{"formula": "willemite-II silicon nitride", "case": "neutral Si-on-N antisite defect, calculated in a cell of 28 atoms", "xc": "DFT (PBEsol)", "mean radial displacement of the defect's first coordination shell (positive outward) [Å]": 0.327, "largest atomic shift in the host crystal [Å]": 0.328}
{"formula": "hexagonal LiYSi(10-10) surface", "sg": "P-62m, #189", "case": "18.0 Å thick layer", "xc": "optB88-vdW", "work function φ [eV]": 3.15}